Calculated properties

* YGeBi in Cmcm, (001) surface, 8.3 Å film: PBEsol E_surf 0.82 J m⁻²
* CaMg4Ag2 in P42/mnm, (001) surface, 11.3 Å film: PBEsol E_surf 0.87 J m⁻²
* Mg2SnSiP4 in I-4, (100) surface, 14.5 Å film: PBEsol E_surf 0.95 J m⁻²
* Ru2Ni2Cu3 in R3m, (11-20) surface, 5.1 Å film: PET-OMat-S (machine-learned potential) E_surf 2.10 J m⁻²
* tetragonal CaRhIrSn2 in P4/nmm, tetragonal, (100) surface plane, 4.4 Å thick layer: PBEsol E_surf 1.03 J m⁻²
* monoclinic BaInGa2Ge in C2, monoclinic, (100) surface plane, 9.7 Å thick layer: HSE06 (remark: doubtful: it includes the strain energy of another functional's geometry) E_surf 0.47 J m⁻²
* rhombohedral InSnBr3 in R3c, rhombohedral, (11-20) surface plane, 4.0 Å thick layer: r2SCAN (remark: doubtful: it includes the strain energy of another functional's geometry) E_surf 0.09 J m⁻²
* BaIr2Sn2 in I4/mmm, (101) surface, 4.2 Å film: TM (remark: doubtful: it includes the strain energy of another functional's geometry) E_surf 1.10 J m⁻²
* monoclinic Cu2HgSiSeTe3 in Cm, monoclinic, (010) surface plane, 4.3 Å thick layer: HSEsol (remark: doubtful: it includes the strain energy of another functional's geometry) E_surf 0.38 J m⁻²
* tetragonal Au3InSb2 in I4/mmm, tetragonal, (110) surface plane, 8.4 Å thick layer: HSE06 (remark: doubtful: it includes the strain energy of another functional's geometry) E_surf 0.34 J m⁻²
* PdZn5 in Amm2, (110) surface, 3.5 Å film: r2SCAN E_surf 1.03 J m⁻²
* CdHgSSe in P3m1, (11-20) surface, 8.5 Å film: r2SCAN E_surf 0.25 J m⁻²